compound & space group & theory & average volume per atom [Å^3/atom] \\
\hline
Ba2SrCaO4 & P4/mmm & SCAN+rVV10 & 18.5 \\